Simulation summary

[PET-MAD-S 1.6 (machine-learned potential)] Cd4SSeTe2 (space group I-42m, #121): formation energy per atom = -0.66 eV atom⁻¹
[HSE06] Cu2AgSbS4 (space group I-42m, #121) (remark: doubtful: it includes the strain energy of another functional's geometry): formation energy per atom = -0.26 eV atom⁻¹